compound & symmetry & case & theory & remark & result \\
\hline
Cd₂ZnSSe₂ & I-4m2, #119 & - & MACE-MPA-0 (machine-learned potential) & without LO-TO splitting & highest Γ-point phonon frequency 253 1/cm \\
HfNb₃N₄ & P-6m2, #187 & - & MACE-MPA-0 (machine-learned potential) & - & Voigt–Reuss–Hill shear modulus 178.6 GPa; Hill Young's modulus E_H 455.7 GPa; elastic stiffness coefficient c11 580.0 GPa; elastic stiffness coefficient c12 194.7 GPa; elastic stiffness coefficient c13 239.0 GPa; elastic stiffness coefficient c33 544.7 GPa \\
TiAs & Fm-3m, #225 & (001) biaxial strain, ε = -3% & DFT-r2SCAN & - & cell volume per atom 16.4 Å^3/atom \\
PtZrSSe3 & - & sheet, -0.75% biaxial strain in its plane & GFN1-xTB (tight binding) & - & calculated E_gap 0.47 eV \\